Simulation summary

Formula  Space group  Functional  Reflectance at 450 nm [%]  Reflectance at 550 nm [%]  Reflectance at 633 nm [%]  Reflectance at 650 nm [%]
TiNiCu2  F-43m  r²SCAN  51  55  61  60
Li3AgHg  C2/c, No. 15  r²SCAN  69  75  75  76
ZnIn3  R-3m  r²SCAN  86  85  79  78
CuAu12Al6  R-3, No. 148  r²SCAN  68  71  72  72
Ba4Mg3Ag  P4/mmm, No. 123  r²SCAN  51  48  41  40
Sc2Cd2C  R-3m  r²SCAN  62  62  62  62
LiPd6Be5  Immm, No. 71  r²SCAN  52  55  59  59
iron  Fd-3m, No. 227  r²SCAN  47  59  64  64
RhPdZn4  C2/m, No. 12  r²SCAN  51  55  60  61
LiPdPtGa  I-4m2, No. 119  r²SCAN  54  61  66  66
LaMgPt2Zn2  P-3m1, No. 164  r²SCAN  43  61  64  63
Cu2Ag5Au4  P2/m, No. 10  r²SCAN  58  67  78  80